Simulation summary

formula; space group; method; RI at 589 nm (polarization ⊥ c); n (E ∥ c, λ = 589 nm)
RbNa2BN2; I4/mmm; r2SCAN shifted to the HSE06 gap; 1.76; 1.95